{"compound": "Si(100)-p(2×2) (clean, buckled dimers)", "system": "I atom (bonded to Si; one of 3 alike) of intact adsorbed SiI4, adsorbed at a surface density of 0.85 × 10¹⁴ per cm²", "method": "r2SCAN ΔSCF on r2SCAN+rVV10 geometries", "remark": "not checked against measurements; at best metastable, as a reacted form is lower", "I 3d5/2 XPS shift due to initial-state effects, relative to Si-bound I in SiI4 vapor [eV]": 0.69}